{"compound": "Ti-V-Ir compound TiV2Ir", "space_group": "Ama2", "system": "(110) surface, t_film = 3.9 Å", "method": "HSE06", "remark": "doubtful: it includes the strain energy of another functional's geometry", "surface energy [J/m2]": 2.53}
{"compound": "Nb3B2", "space_group": "P4/mbm", "system": "(101) surface, 8.7 Å film", "method": "HISS", "density of states within about 0.2 eV of the Fermi level [states/eV per atom]": 0.358}
{"compound": "Zr4CuC2N", "space_group": "R-3m", "system": "neutral C on the N site (C_{N}), simulation box of 32 atoms", "method": "optPBE-vdW", "density of states within about 0.4 eV of the Fermi level [states/eV per atom]": 0.488}
{"compound": "zinc monosulfide (ZnS)", "space_group": "P3m1", "system": "Zr dopant on a Zn site (Zr_{Zn}) (site 1 of 8), 1 out of 24", "method": "r²SCAN+D3(BJ)-ATM", "net spin moment of the cell [μB]": 2, "largest spin moment on one atom [μB]": 1.010}
{"compound": "HfZrNb2S8 (hafnium zirconium niobium sulfide)", "space_group": "C2/m", "system": "Br dopant on a S site (Br_{S}) (site 1 of 4), 1 out of 16", "method": "r²SCAN+rVV10", "substitution energy [eV]": -0.69}
{"compound": "WMo2S5Te", "space_group": "Cm", "method": "r²SCAN+D3(BJ)", "mean spacing of the layers [Å]": 6.457}
{"compound": "In5GaP6 (indium gallium phosphide)", "space_group": "C2", "system": "(100) surface, t_film = 12.3 Å", "method": "LDA", "remark": "doubtful: the result may owe much to the strain of another method's geometry", "theoretical band gap [eV]": 1.11}
{"compound": "Ti-Ru-Ir-Al compound Ti2Ru3Ir3Al4", "space_group": "Imm2", "system": "neutral vacant Ru site (Vac_{Ru}) (site 2 of 3), simulation box of 24 atoms", "method": "BEEF-vdW", "density of states within about 0.4 eV of the Fermi level [states/eV per atom]": 0.275}